{"formula": "underdense amorphous InGaZnO4 of density 5.24 g/cm³", "case": "O atom (neighbours Zn at 1.90 Å (which has 4 O), In at 2.04 Å (4 O), In at 2.15 Å (5 O); 2.36 Å from the defect) at an O vacancy with one H 4.1 Å away (charge 0; as H on metal; the missing O was bonded to 2 In and 1 Zn; the metals nearest to the vacant site are In at 1.8 Å, In at 1.9 Å, Zn at 2.2 Å, Zn at 2.5 Å and In at 3.5 Å)", "xc": "r2SCAN meta-GGA", "remark": "not checked against measurements; a learned potential made the glass; this form is never the stable one in HSE06", "¹⁷O a_iso [MHz]": -41.1, "smallest-magnitude principal value of the ¹⁷O hyperfine tensor [MHz]": -25.1, "intermediate-magnitude principal value of the ¹⁷O hyperfine tensor [MHz]": -25.3, "largest-magnitude principal value of the ¹⁷O hyperfine tensor [MHz]": -72.8}